{"compound": "amorphous MoO3 with 4.1 OH per nm² (a model of molybdenum's native oxide)", "system": "H2O adsorbed on a full inhibitor layer of 3-hexyne (bound by hexyne + H* → C6H11*; 2.7 per nm²), 1.46 nm² cell", "method": "transition-state theory on optB88-vdW//r²SCAN+rVV10", "remark": "r2SCAN+rVV10 missed its lab check on layers' densities and losses; one patch of a glass that a learned potential made", "Arrhenius activation energy of molecular desorption (250 °C) [eV]": 0.80, "log10 of the rate constant of molecular desorption in s⁻¹ (150 °C)": 7.1, "log10 of the rate constant of molecular desorption in s⁻¹ (250 °C)": 8.9, "log10 of the rate constant of molecular desorption in s⁻¹ (350 °C)": 10.1, "log10 of the rate constant of molecular desorption in s⁻¹ (450 °C)": 11.0}
{"compound": "clean copper (111) surface", "system": "reaction HfCp(NMe2)3 → C11H22HfN3* + H* (by C-H scission; HfCp(NMe2)3 = (cyclopentadienyl)tris(dimethylamido)hafnium) at a full inhibitor layer of butyltrihydroxysilane (bound by Si(nBu)(OH)3 → SiC4H11O3* + ½ H2; 5.4 per nm²), 1.48 nm² cell, gas at 10 Pa", "method": "transition-state theory on optB88-vdW//r²SCAN+rVV10", "remark": "not checked against measurements; a surface atom is drawn up, over an unknown barrier; from a constrained structure, not a true saddle; the reference layer relaxed to a lower form; with estimated vibrations", "Arrhenius activation energy of the reaction from the adsorbed state (250 °C) [eV]": 3.43, "log10 of the rate constant of the reaction from the adsorbed state in s⁻¹ (250 °C)": -20.3, "log10 of the reaction probability per collision (250 °C)": -33.2}
{"compound": "bare Ru(10-10)", "system": "reaction [C6H5N]H* + MoO2Cl2 → [C6H5N]MoOCl2(OH)* at a full inhibitor layer of aniline (bound by aniline → C6H6N* + ½ H2; 3.3 per nm²), 0.92 nm² cell", "method": "r²SCAN+rVV10", "remark": "not checked against measurements; r2SCAN+rVV10's magnetism here may be an artefact", "reaction energy (from the separated reactants to the adsorbed products) [eV]": -1.14}
{"compound": "β-Si3N4(0001) surface with 6.0 Cl atoms and 6.0 NH groups per nm²", "system": "reaction MoCl5 → MoCl4(Cl)* + Cl* (in which the surface's Si-Cl bond parts, with what it took from the surface in brackets), 1.50 nm² cell, gas at 10 Pa", "method": "transition-state theory on r²SCAN+rVV10", "remark": "this method missed its lab check on sticking probabilities", "log10 of the net rate per site in s⁻¹, ignoring competing reactions (150 °C)": -19.1, "log10 of the net rate per site in s⁻¹, ignoring competing reactions (250 °C)": -15.6, "log10 of the net rate per site in s⁻¹, ignoring competing reactions (350 °C)": -13.2, "log10 of the net rate per site in s⁻¹, ignoring competing reactions (450 °C)": -11.6}